IrPb in Cmcm
functional: PET-OMAD-S (machine-learned potential)
bulk modulus K: 137 GPa

Pt7Rh2 in No. 69
functional: r2SCAN
bulk modulus K: 274 GPa

Pd2B in No. 194
functional: MACE-MPA-0 (machine-learned potential)
bulk modulus K: 143 GPa

GaCu8 in No. 139
functional: PET-OMat-S (machine-learned potential)
bulk modulus K: 134 GPa

Hg6S5Se in C222
functional: Stillinger-Weber (force field)
bulk modulus K: 65 GPa

Co6Hf4Mg3Ca in No. 6
functional: PET-OMat-S (machine-learned potential)
bulk modulus K: 97 GPa

GaAlAu2O4 in No. 166
functional: GAM
bulk modulus K: 139 GPa

Pb4SSe3 in No. 166
functional: r2SCAN
bulk modulus K: 53 GPa